DFT results

With PBE0-D4//rev-vdW-DF2, we obtain for solid W(C6H6)(CO)3 (molecular crystal, space group P21/m, 2 formula units per primitive cell) (remark: the same calculation in rev-vdW-DF2 missed its lab check on differences between like compounds) an electronic sublimation energy (no vibrational corrections) of 111.2 kJ mol⁻¹, an enthalpy change on sublimation at 298 K of 104.1 kJ mol⁻¹ and a ΔE_disp (D4 part of the static sublimation energy) of 88.1 kJ mol⁻¹.

Calculations on boron in an interstitial position in α-quartz silicon dioxide (charge +2, spin 1/2, about C1 symmetry, nucleus: Si with 4 O at 1.56 to 1.71 Å and 1 B at 2.33 Å, 2.33 Å from the atom with the most spin) with r2SCAN on HSE06 geometries (remark: this charge is never the stable one; the isotropic part lacks core polarization) yield a ²⁹Si Fermi contact term of -11.7 MHz and an anisotropic part b of the silicon-29 hyperfine interaction (where A∥ = a + 2b) of -0.52 MHz.

With r2SCAN+rVV10//rev-vdW-DF2, we obtain for MoOBr₄ (P1̄, no. 2) (remark: not checked against measurements; has imaginary modes) a ΔG_f at 200 °C (harmonic phonons) relative to solid Mo, O₂(g) at 1 bar and Br₂(g) at 1 bar of -0.764 eV atom⁻¹, a ΔG_f at 300 °C (harmonic phonons) relative to solid Mo, O₂(g) at 1 bar and Br₂(g) at 1 bar of -0.700 eV atom⁻¹ and a ΔG_f at 400 °C (harmonic phonons) relative to solid Mo, O₂(g) at 1 bar and Br₂(g) at 1 bar of -0.638 eV atom⁻¹.

Calculations on the gas-phase protolysis MoO2Br2 + CH3CH(CH3)OH → MoO2(CH3CH(CH3)O)Br + HBr with PBE0-D3(BJ)//ωB97X-D3(BJ) (remark: the same calculation in ωB97M-V missed its lab check on activation energies) yield a ΔH‡(298 K) relative to separated reactants on the singlet surface of 18.8 kJ mol⁻¹.

Calculations on V_O near the a-Hf₀.₅Zr₀.₅O₂/a-SiO₂ interface (0.3 Å from interface 1 in a-Hf₀.₅Zr₀.₅O₂, coordinated by 1 Si and 1 Zr) with TASK (remark: one site in one model; a lower structure may be missing; the same calculation in HSE06 missed its lab check) yield a U_eff = E(q+1) + E(q−1) − 2E(q) at q = +1 of -1.95 eV.

Calculations on the gas-phase reaction CH3CH(CH3)CHC(CH3)CH3 → CH3C(CH3)CHC(CH3)CH3 + H with a collision-limit estimate on ωB97M-V//PBE0-D3(BJ) with Lindemann falloff (remark: not checked against measurements) yield a log10 of the upper limit to the rate constant in s⁻¹ at 300 °C in 100 Pa of N₂ of -15.1.

Calculations on CH3CHCH2 adsorbed on Si-terminated C49-TiSi2(021) (axes a < c < b) with detailed balance with unit sticking on r2SCAN+rVV10//rev-vdW-DF2 (remark: the same calculation in rev-vdW-DF2 missed its lab check on binding energies) yield a log10 of the desorption rate constant in s⁻¹ at 200 °C of 4.2, a log10 of the desorption rate constant in s⁻¹ at 300 °C of 6.5 and a log10 of the desorption rate constant in s⁻¹ at 400 °C of 8.1.

Calculations on the aqueous equilibrium [TiF(OH)3(H2O)2] ⇌ [TiF(OH)4]⁻ + H2O + H⁺ with r2SCAN-D4/SMD//B3LYP-D4 with no outer waters and a literature proton hydration energy (remark: the same calculation in ωB97M-V/SMD missed its lab check; the method's mean absolute error on like measurements is 4.0 log units) yield a −log K_a at 25 °C of 6.6.

With r2SCAN+rVV10, we obtain for initially bare Cu(110), after adsorbing 16.7 O per nm² (0.72 nm² cell) (remark: a rebuilt layer, which a real surface needn't reach; r2SCAN+rVV10's magnetism here may be an artefact) a ⟨q_Bader⟩ before modification, lifted surface Cu bonded to 2 added O of -0.01 e, a mean Bader charge after the modification, lifted surface Cu bonded to 2 O of the added atoms of 0.68 e, an average length of the intact Cu–Cu back bonds before surface modification, for a lifted surface Cu that binds 2 added O of 2.478 angstrom and a ⟨d_Cu–Cu⟩ of intact back bonds on the modified surface (lifted surface Cu bearing 2 added O) of 2.769 angstrom.

Calculations on a silicon-for-sulfur substitution in 2H-tungsten disulphide (chemical potentials referenced to the elemental phases) with HSE (remark: not checked against measurements) yield a defect formation enthalpy with the Fermi energy at midgap of 3.27 eV, a most stable charge state with the Fermi level at midgap of -1 e, a charge-state 0 formation energy (E_F at the VB maximum) of 3.77 eV, a charge-state -1 formation energy (E_F at the VB maximum) of 4.07 eV and a charge-state -2 formation energy (E_F at the VB maximum) of 5.32 eV.

With PBE0-D3(BJ)/SMD//B3LYP-D4, we obtain for the aqueous cleavage of the Ge-O bond of Ge(OH)3-OSiH3 (a cluster model of SiGe's oxide) by acetic acid (3 further explicit waters, etchant at 1 mol/L, associative path) (remark: this method missed its lab check; in ωB97M-V/SMD it lies below a neighboring minimum, so is no barrier from that side) an activation free energy ΔG‡ from the isolated reactants to TS1 at 25 °C (H transfer with formation of the Ge-O bond) of 32.1 kJ mol⁻¹.

Calculations on single Mg atom on freestanding h-BN monolayer with a 21.8° tilt grain boundary of pentagon-heptagon (5-7) pairs containing B-B bonds with r2SCAN+rVV10 (remark: not checked against measurements) yield an E_b(top→bottom) through the sheet, referenced to the landing site of 4.59 eV and an E_b(bottom→top) through the sheet, referenced to the landing site of 4.53 eV.

With r2SCAN+rVV10, we obtain for a vacuum-separated ZrO₂ (010) slab containing 6 cation layers and constructed from the monoclinic structure (space group P21/c) (HCl coverage of 1 per 27 Å² on each side) (remark: the same calculation in HSE06 missed its lab check; sensitive to the arrangement of H; the k-mesh can miss a band edge) an ionisation energy from the bulk band edge (mean of both faces) of 8.37 eV.

With rev-vdW-DF2//r2SCAN+rVV10, we obtain for the etch step (*Ge)(*GeCl)(*Si)SiCl + Cl2(g) → (*GeCl)(*Si)SiCl2 + *GeCl (Cl2 breaking the Si-Ge back bond) on Si0.5Ge0.5(100)-(2×1), with one Cl on each dimer atom (1.22 nm² cell) (remark: not checked against measurements; one random arrangement of the alloy) a binding energy of the reactant on the surface before reaction (negative if bound) of -0.19 eV and a reaction energy with the separated reactants as the zero of energy of -1.40 eV.

Calculations on an isolated slab with 6 metal-atom layers built from bulk P42/nmc Hf₀.₅Zr₀.₅O₂ in the (110) orientation (orientation given for a 3.6 Å × 3.6 Å × 5.2 Å cell, alternating hafnium and zirconium planes, biaxial strain ε = -1.5%, bare surfaces) with LDA on r2SCAN+rVV10 geometries (remark: not checked against measurements; it may have no barrier to the lower form; only metastable) yield an E_surf (mean of both faces, relative to the equally strained crystal) of 2.11 J m⁻², an energy relative to the unstrained bulk monoclinic (P21/c) phase of 633.5 meV per cation and an abs(E_vac(top face) − E_vac(bottom face)) of 0.01 eV.

With LAK, we obtain for NaSnS2 (R-3m) (r2SCAN structure) (remark: the lattice has imaginary phonons at 295 K in one or more functionals) a v_F (Fermi-surface average) of 3.80 ×10⁵ m/s.

With r2SCAN+rVV10, we obtain for a shorted capacitor of polar (Pca21) Hf0.5Zr0.5O2 (001) between O-ended RuO2(100) electrodes (8 cation planes thick, ordered alloy, rutile RuO2 strained to fit the film, abrupt single-domain model, polarization counted from cubic fluorite, polarized from bottom to top, with one O moved from the film's outermost layer into the electrode at the top interface, one per 79 Å², neutral cell, planes counted from the interface that the polarization points away from) (remark: not checked against measurements; the moved atom left the layer that it was put in; the defect is spread over several sites; the film became distorted at an interface) a mean QTAIM charge of the cations in cation plane 7 of 2.66 e and a mean QTAIM charge of the cations in cation plane 8 of 2.61 e.

Calculations on a surface Ru atom (bonded to 9 Ru, and to 2 C and Ru of the adsorbate; 0.2 Å above the adsorbate-free surface's top heavy atom; one of 3 alike) beside intact adsorbed tricarbonyl(2,3-dimethylbutadiene)ruthenium on pristine ruthenium (0001) substrate (surface concentration Γ = 0.99 nm⁻²) with RPBE ΔSCF on r2SCAN+rVV10 geometries (remark: its lab check passed, but had no case like this; at best metastable, as a reacted form is lower) yield an E_B(Ru 3d5/2) (E_F = 0, calibrated to one experimental line) of 279.71 eV and a Ru 3d5/2 CLS relative to the substrate component of -0.28 eV.

With RPBE//rev-vdW-DF2, we obtain for the reaction W(CH2)* → W* + CH2* on W(110) (remark: this method puts whole depositions too far uphill) a reaction energy relative to isolated adsorbed species, without coadsorbate interactions of -0.43 eV.

With ωB97M-V//PBE0-D3(BJ), we obtain for the gas-phase reaction BMe2(OEt) → BMe(OEt) + Me (remark: not checked against measurements) a bond-breaking enthalpy at 298 K of 436.2 kJ mol⁻¹, a reaction Gibbs free energy at 298 K and 1 bar of 386 kJ mol⁻¹, a reaction Gibbs free energy at 500 K and 1 bar of 351 kJ mol⁻¹ and a reaction Gibbs free energy at 700 K and 1 bar of 316 kJ mol⁻¹.

Calculations on Al in place of Zr paired with a vacancy of O at the 180° domain wall on (100) in polar orthorhombic (Pca21) ZrO2 (with the tetragonal pattern kept and the polar layers in register, charge +1, defect at (0, 0, 0) and (0.25, -0.25, 0.25) of the non-polar parent's cell, 3-fold O site, one defect per 51 Å² of wall) with r2SCAN+rVV10 (remark: not checked against measurements; the defect partly reverses its neighbours; the wall slides freely from some places; the fixed cell favours places midway through a step; uncorrected for its images' field, which can attract the wall) yield a defect-to-DW binding energy (positive means attraction) of 0.222 eV.

Calculations on O-deficient, Al-doped monoclinic Hf₀.₅Zr₀.₅O₂ (P21/c), 6.25% of cation sites holding Al and 1.56% of O sites empty for charge neutrality (epitaxial constraint: polar phase (111), biaxial strain +3%, orientation of lowest energy for this phase, 1 SQS, Hf₁₅Zr₁₅Al₂O₆₃) with r2SCAN+rVV10 (remark: not checked against measurements) yield a mean static relative permittivity at constant strain of 21.5, a static permittivity normal to the film at fixed strain, with its long axis at about 55° to the film's normal, its twofold axis at about 55° to the film's normal and the normal within its obtuse angle of 18.8, a tr(ε_∞)/3 of 4.73, a lowest principal static κ at fixed strain of 16.9, an intermediate principal clamped static permittivity ε^S of 20.1 and a largest principal static ε_r at constant strain of 27.4.

With HSE06 on r2SCAN geometries, we obtain for a Zn atom (bonded to 4 O at 1.88 to 2.04 Å) in amorphous InGaZnO4 (cooled at 270 K/ps) (defect-free, quenched sample 8) (remark: such values missed their lab check; a learned potential made the glass) a ⁶⁷Zn C_Q of -17.0 MHz.

With r2SCAN + transition-state theory with r2SCAN vibrations, we obtain for LaSi₂ (lanthanum disilicide) (I4₁/amd, no. 141) (exactly stoichiometric) (remark: this method missed its lab check on diffusion in compounds; leaves out a mechanism that could be faster; a lower path may exist) a local Arrhenius slope −k_B ∂ln D/∂(1/T) at 300 °C for net-transport, non-tracer D of whole formula units within the basal plane of 3.35 eV, a common logarithm of the basal-plane net-transport diffusivity (not the tracer value) of whole formula units in cm²/s at 100 °C of -45.9, a common logarithm of the basal-plane net-transport diffusivity (not the tracer value) of whole formula units in cm²/s at 300 °C of -30.1, a common logarithm of the basal-plane net-transport diffusivity (not the tracer value) of whole formula units in cm²/s at 400 °C of -25.8, a basal-plane Arrhenius prefactor of the formula-unit diffusivity for net mass transport, non-tracer of 0.2 cm²/s and an activation volume of the effective mass-transport diffusion coefficient of complete formula units, non-tracer, ⊥ c of 1.87 atomic volumes.

With r2SCAN+rVV10, we obtain for a rearranged form of bare monoclinic HfO2(001), after adsorbing 0.9 HBr per nm² (1.05 nm² cell) a vacuum level shift relative to the unmodified surface, referenced to the electrostatic potential deep in the slab of -0.28 eV.

With PBE0-D3(BJ), we obtain for the gas-phase reaction [BCl2I]2 → 2 BCl2I (remark: not checked against measurements; the dimer is a loose pair) a dissociation enthalpy ΔH at 298 K of 12.1 kJ mol⁻¹ and a molar reaction entropy Δ_rS_m at 298 K and 1 bar of 153 J/(mol K).

With transition-state theory on r2SCAN+rVV10, we obtain for the reaction N-H* + Ru(EtCp)(NC4H4) → N-Ru(EtCp)* + pyrrole (Ru(EtCp)(NC4H4) = (ethylcyclopentadienyl)(pyrrolyl)ruthenium) on a-Si₃N₄ with an areal density of 4.3 per nm² for NH₂ and 4.3 per nm² for NH (A = 1.16 nm², P = 10 Pa) (remark: this method missed its lab check on sticking probabilities; its edge-sharing tetrahedra may be unusually reactive; one patch of a glass that a learned potential made; the slab has a lower form) a base-10 logarithm of the per-site net rate in s⁻¹ at 150 °C, assuming no competing reactions of -14.2, a base-10 logarithm of the per-site net rate in s⁻¹ at 250 °C, assuming no competing reactions of -10.8, a base-10 logarithm of the per-site net rate in s⁻¹ at 350 °C, assuming no competing reactions of -8.4 and a base-10 logarithm of the per-site net rate in s⁻¹ at 450 °C, assuming no competing reactions of -6.8.

Calculations on the reaction Ga(CH3)3(g) → Ga(CH3)2* + CH3* (dissociative adsorption; Ga(CH3)2 goes to the As atom and CH3 to the In atom) at two bonded surface atoms (bare In and bare As) on clean (110) surface of InAs (lateral cell area of 1.57 nm²) with r2SCAN+rVV10 yield a d(Ga–As) at the TS (bond formed) of 2.49 angstrom, a d(C–In) at the TS (bond formed) of 2.28 angstrom, a TS bond length of the Ga–C bond that is cleaved of 2.54 angstrom and a lower-bound estimate of the transition structure's imaginary frequency of 58 cm-1.

Calculations on surface decomposition of HN(CH₃)₂* to N(CH₃)₂* + H* on the Si termination of CoSi₂(111) with optB88-vdW//rev-vdW-DF2 (remark: the same calculation in rev-vdW-DF2 missed its lab check) yield an activation energy (E_a) relative to the adsorbed reactant state of 0.96 eV and a transition-state energy referenced to the vapor-phase reactant of -0.29 eV.

With HSE06 on r2SCAN geometries, we obtain for a Zn atom (bonded to 4 O; 3.43 Å from the defect) at an O vacancy holding one H (charge +1; as H on metal; the missing O was bonded to 1 Ga and 3 Zn; nearest metals Zn at 1.8 Å, Zn at 1.9 Å, Zn at 2.3 Å, Ga at 2.8 Å and Zn at 3.3 Å) in amorphous In-Ga-Zn oxide (In:Ga:Zn = 1:3:6) (remark: such values missed their lab check; a learned potential made the glass) a ⁶⁷Zn C_Q of 48.2 MHz.

Calculations on the gas-phase reaction Si(NMe2)3(OH) → Si(NMe2)3 + OH with PBE0-D3(BJ) yield a r(Si-O), leaving ligand, reactant geometry of 1.655 angstrom, a total Wiberg-Mayer bond index to the leaving ligand of 0.75, a relaxed bond force constant k_relaxed for the bond that dissociates of 435 N/m, a Bader fragment charge of the leaving ligand before dissociation of -0.83 e and an unrelaxed electronic dissociation energy of 552 kJ mol⁻¹.

Calculations on the gas-phase dissociative electron attachment e⁻ + RhOCl → RhO⁻ + Cl with B2GP-PLYP-D3(BJ)//ωB97X-D3(BJ) (remark: not checked against measurements) yield a thermochemical reaction threshold ΔE(0 K) of 1.81 eV.